Computed values

Within r²SCAN+rVV10, the etch step (*O)2SiF2 + HCl(g) + H2O(g) → (*O)SiClF2 + *OH + H2O(g) (HCl breaking the Si-O back bond, with H2O as the proton's relay) on hydroxylated (0001) surface of α-quartz SiO2 with 9.7 geminal Si-OH groups per nm² (1.44 nm² cell) (remark: a proton is already shared or passed in the adsorbed state; the saddle covers only a later part of the step) is found to have a ZPE(TS) − ZPE(adsorbed reactant) of 0.01 eV.